Simulation summary

Compound; Symmetry; System; Functional; Result
V4CrIr5; P4/mmm; (110) surface, 7.6 Å film; PBEsol+DMFT; "maximum dynamically screened moment of a d shell in the paramagnetic state 1.729 Bohr magnetons; maximum short-time (τ = 0) d-shell moment 2.692 Bohr magnetons; quasiparticle mass enhancement 1.532"
Hf3Zr3CN3; P1; -; PBEsol; D(E) averaged from about 0.4 eV below to about 0.4 eV above E_F 0.542 states/eV per atom